r2SCAN+rVV10 predicts that metatelluric acid in P2<sub>1</sub>/c has a hole effective mass along b of 1.9 mₑ, a m* of holes at 10° from the normal to (100) of 2.3 mₑ and a valence-band hole effective mass at an angle of 10° to c of 4.5 mₑ.

r2SCAN+rVV10 predicts that Ga<sub>2</sub>GeBi in I-42d has a centre of gravity of the occupied Ge 4p states with respect to the Fermi energy of -2.60 eV, a Bi 6s orbital occupancy per atom of 1.6, a centre of gravity of the occupied Bi 6s states with respect to the Fermi energy of -10.64 eV, a Bi 6p orbital occupancy per atom of 3.1 and a centre of gravity of the occupied Bi 6p states with respect to the Fermi energy of -2.23 eV.